DFT results

rev-vdW-DF2 predicts that an ordered monolayer of the carboxylic acid C12H24O3 (R-COOH → RCOO* + ½ H2, R = 11-hydroxyundecyl) on bare Pt(111) (4.28 molecules per nm², 2 per cell) (remark: this kind of calculation missed its lab check) has a coating thickness t (highest atom of the surface before coating to highest atom of the monolayer, H ignored) of 13.6 Å.